Computed values

the reaction CHC* → C2* + H* on Ru(0001) precovered with 11.8 F per nm², 1.02 nm² cell | harmonic transition-state theory on rev-vdW-DF2 (remark: this method missed its lab check on clean surfaces' barriers; the layer rearranges into a higher form than its reference, and a lower one may exist) | log10 of the forward rate constant in s⁻¹ (200 °C): -5.8 | log10 of the forward rate constant in s⁻¹ (300 °C): -2.5 | log10 of the forward rate constant in s⁻¹ (400 °C): -0.2 | log10 of the backward rate constant in s⁻¹ (300 °C, per site at unit coverages): 10.3